DFT results

When Pd vacancy in BaPd2S4 in P21/m (site 2e at 0.52 0.25 0.01, in the growth that favours it most) is calculated with r2SCAN with HSE06 band edges (remark: further charges may be stable), the formation energy with Fermi level in mid gap is 1.61 eV.
When a native Ba interstitial ($\mathrm{Ba_{i}}$) in rock-salt BaSe (optimal growth conditions for forming the defect) is calculated with r2SCAN+rVV10 with HSE06 band edges (remark: further charges may be stable), the formation energy with Fermi level in mid gap is 1.30 eV.